Calculated properties

formula; symmetry; system; theory; remark; dissolution energy of Zn from bulk Zn (Mo-rich) [eV]; dissolution energy of Zn from bulk Zn (C-rich) [eV]
hexagonal MoC; P-6m2; Zn dopant on a Mo site (Zn_Mo), chemical potentials bounded by the elemental phases or spontaneous vacancy formation, competing compounds not considered; r²SCAN; not checked against measurements; 4.22; 3.79